Computed values

BeO [P63mc], wurtzite structure, in tension along [0001], other stresses relaxed | r²SCAN | dilatation at 1% applied strain in tension: 0.7 % | dilatation at 2.5% applied strain in tension: 1.8 % | dilatation at 5% applied strain in tension: 3.8 % | dilatation at 7.5% applied strain in tension: 5.8 % | dilatation at 8.8% applied strain in tension: 6.9 % | dilatation at 10% applied strain in tension: 8.0 %
RhAl [Pm-3m], in tension along [111], other stresses relaxed | r²SCAN | dilatation at 1% applied strain in tension: 0.5 % | dilatation at 2.5% applied strain in tension: 1.2 % | dilatation at 5% applied strain in tension: 2.4 % | dilatation at 7.5% applied strain in tension: 3.5 % | dilatation at 10% applied strain in tension: 4.6 % | dilatation at 12.5% applied strain in tension: 5.7 %